Calculated properties

Within r²SCAN, the recoil ejection of SiF from the surface of (111)-oriented Si slab with each top Si atom singly terminated by F (surface-normal impulse toward the vacuum on all of SiF, linked to the slab by 3 Si–Si bonds, its Si located 1.61 Å below the uppermost atom, 1.15 nm² cell at 0 K) is found to have a mean length of its Si-Si bonds to the surface (before the kick) of 2.34 Å, a Si-F bond length within the group (before the kick) of 1.61 Å and a group Bader charge q_Bader before recoil of -0.06 e.